Calculated properties

According to r2SCAN on r2SCAN+rVV10 geometries, a surface O atom (bonded to O and 3 Hf; 1.3 Å below the adsorbate-free surface's top heavy atom) beside reacted XeF2 (split into Xe (on Hf) and 2 × F (on Hf)) on hydroxylated (-111) surface of monoclinic HfO2 with 2.3 terminal and 2.3 bridging OH groups per nm² (adsorption density 0.76 nm⁻²) (remark: other products may be lower) has a Bader charge of O (ground state) of -0.71 e.
According to r2SCAN on r2SCAN+rVV10 geometries, a surface O atom (bonded to H and Si, and to Hf of the adsorbate; level with the adsorbate-free surface's top heavy atom) beside the adsorbed product of the step O-HfCl3* + O → O-HfOCl2* + Cl (earlier: HfCl4 binds at O-H and loses Cl as HCl) on hydroxylated α-cristobalite SiO2(101) (single silanols, 4.9 OH/nm²) (adsorption density 0.61 nm⁻²) (remark: the product may have lower forms) has a Bader charge of O (ground state) of -1.42 e and a Bader charge of O (with the core hole, counting its charge) of -0.87 e.
At the DFT-r2SCAN level, a C_Al-O_i pair in α-Al2O3 (net charge -1 e) shows a Bader charge of O (one atom 0.6 Å from the defect's centre) of -1.13 e, a Bader charge of O (one atom 1.7 Å from the defect's centre) of -1.46 e, a Bader charge of O (one atom 1.8 Å from the defect's centre) of -1.42 e, a Bader charge of O (one atom 2.3 Å from the defect's centre) of -1.62 e, a Bader charge of O (mean over 2 atoms 2.5 Å from the defect's centre) of -1.61 e and a Bader charge of O (one atom 2.6 Å from the defect's centre) of -1.64 e.
According to DFT-r2SCAN, Ba on Zr's site in monoclinic ZrO2 [P21/c] (charge -2, atom: O with 2 Zr at 1.94 to 2.07 Å and 1 Ba at 2.42 Å, 2.4 Å from the defect) (remark: HSE06 may give another structure) has a Bader charge of O (ground state) of -1.27 e and a change in the Bader charge of O (from the perfect crystal) of 0.03 e.